Calculated properties

compound & space group & case & functional & remark & result & lab value \\
\hline
SiSe2 & P21/c & Te substituting for Se (site 3 of 4), 1 in 32 & DD-r²SCANH & - & calculated width of the largest electronic gap close to EF 3.511 eV; calculated energy gap between occupied and unoccupied states 3.511 eV & undoped SiSe2 (phase not stated): band gap 2.4 eV \\
Cu₂ZnGeS₂Te₂ & Fmm2, no. 42 & neutral germanium vacancy, 32-atom simulation cell & r²SCAN & - & mean outward relaxation of the nearest neighbours around the defect -0.074 Å; maximum host-atom displacement 0.342 Å & - \\
Cs₅CuBi₂ (112̄0) & R3̄m, no. 166 & film 9.7 angstroms in thickness & HSE & - & conduction band minimum below the vacuum level 2.01 eV & - \\
CaV₂Ga₄ & I4/mmm, no. 139 & - & GGA-PBEsol & - & average volume per atom 15.9 Å³/atom & - \\
Cd₂Pb₂P₃Sb & C2, no. 5 & - & r²SCAN & - & average volume per atom 29.2 Å³/atom & - \\
TiV₂Ru & F4̄3m, no. 216 & - & PET-OMAD-S (machine-learned potential) & - & bulk elastic modulus 195 GPa & - \\
Cu2GaBS4 & C2 & - & GGA-PBEsol & doubtful: it relaxed to a cell whose proportions differ from the given one's by over 8% & average volume per atom 16.1 Å³/atom & - \\
Sc2PBi & P63/mmc & Sb substituting for Bi, 1 in 8 & LDA & doubtful: it includes the strain energy of another functional's geometry & substitution energy -0.45 eV & - \\